Simulation summary

compound & symmetry & case & method & remark & result \\
\hline
Si & Fd-3m & ordered alloy with N on 1 of 16 Si sites, neutral Si15N cell of symmetry R3m, in shear on (111) along [11-2], other stresses relaxed & r²SCAN & the structure may change to another form before the highest stress; the cell distorts with no load, and only one orientation of that was followed & strain energy at 16.6% shear strain 51.8 meV per atom; strain energy at 20.1% shear strain 68.9 meV per atom; strain energy at 23.6% shear strain 88.9 meV per atom; strain energy at 27.1% shear strain 111.3 meV per atom; strain energy at 30.6% shear strain 135.6 meV per atom; strain energy at 34.1% shear strain 160.6 meV per atom \\
TiO$_2$ & P4$_2$/mnm, No. 136 & rutile-type lattice, shear plane (010), shear direction [001], with relaxation of all other stresses & r²SCAN & - & strain energy at 1.4% shear strain 0.8 meV per atom \\
InP & F-43m, No. 216 & ordered alloy with Te substituting for 1 of 8 P atoms, cell formula In$_8$P$_7$Te, SG F-43m, charge 0, tensile axis [111], other σ$_{ij}$ = 0 & r²SCAN & - & E$_{strain}$ at tensile strain ε = 15% 126.4 meV per atom; E$_{strain}$ at tensile strain ε = 16.7% 153.3 meV per atom; E$_{strain}$ at tensile strain ε = 17.5% 165.4 meV per atom; E$_{strain}$ at tensile strain ε = 18.8% 184.7 meV per atom; E$_{strain}$ at tensile strain ε = 20% 202.7 meV per atom \\
Ru & P63/mmc & ordered alloy with Te on 1 of 16 Ru sites, neutral Ru15Te cell of symmetry P-6m2, in tension along [0001], other stresses relaxed & r²SCAN & run without spin, though a magnetic state lies lower at the highest stress & E$_{strain}$ at tensile strain ε = 11.2% 193.2 meV per atom; E$_{strain}$ at tensile strain ε = 12.5% 230.1 meV per atom; E$_{strain}$ at tensile strain ε = 15% 294.1 meV per atom \\